Computed values

cubic Y₂O₃ (No. 206), Ru replacing Y, Wyckoff 8a site, 6-fold coordinated by O, mean neighbour distance 2.28 Å / DD-RSH-CAM / shortest Ru–O separation, defect charge -2: 2.52 Å / Ru off-site displacement, q = -2: 0.00 Å / shortest Ru–O separation, defect charge -3: 2.24 Å / Ru off-site displacement, q = -3: 1.01 Å / shortest Ru–O separation, defect charge -4: 2.06 Å / Ru off-site displacement, q = -4: 1.31 Å
rutile SnO2 (P42/mnm), interstitial Ru / DD-RSH-CAM (remark: this charge state isn't settled) / shortest Ru–O separation, defect charge +6: 1.87 Å / shortest Ru–O separation, defect charge +4: 1.93 Å / shortest Ru–O separation, defect charge +3: 1.95 Å / shortest Ru–O separation, defect charge +2: 2.03 Å
yttrium aluminum garnet (Y₃Al₅O₁₂), Ru replacing Y / r2SCAN / shortest Ru–O separation, defect charge -2: 2.10 Å / Ru off-site displacement, q = -2: 0.94 Å / shortest Ru–O separation, defect charge -3: 2.14 Å / Ru off-site displacement, q = -3: 1.03 Å
monoclinic ZrO₂, Ru replacing Zr / r2SCAN / shortest Ru–O separation, defect charge -4: 2.04 Å / Ru off-site displacement, q = -4: 0.55 Å
tausonite (SrTiO₃), Ru replacing Sr / DD-RSH-CAM / shortest Ru–O separation, defect charge +1: 1.90 Å / Ru off-site displacement, q = +1: 1.04 Å / shortest Ru–O separation, defect charge 0: 1.98 Å / Ru off-site displacement, q = 0: 1.08 Å / shortest Ru–O separation, defect charge -1: 2.04 Å / Ru off-site displacement, q = -1: 1.57 Å
anatase (TiO₂), Ru replacing Ti / DD-RSH-CAM / shortest Ru–O separation, defect charge -2: 2.06 Å / Ru off-site displacement, q = -2: 0.04 Å
tetragonal perovskite PbTiO₃, Ru replacing Pb / r2SCAN / shortest Ru–O separation, defect charge +4: 1.63 Å / Ru off-site displacement, q = +4: 0.79 Å / shortest Ru–O separation, defect charge +1: 1.95 Å / Ru off-site displacement, q = +1: 1.18 Å / shortest Ru–O separation, defect charge 0: 2.01 Å / Ru off-site displacement, q = 0: 1.30 Å
hafnon (HfSiO₄), Ru replacing Hf / DD-RSH-CAM / shortest Ru–O separation, defect charge +2: 1.92 Å / Ru off-site displacement, q = +2: 0.16 Å / shortest Ru–O separation, defect charge +1: 1.95 Å / Ru off-site displacement, q = +1: 0.34 Å / shortest Ru–O separation, defect charge 0: 2.02 Å / Ru off-site displacement, q = 0: 0.05 Å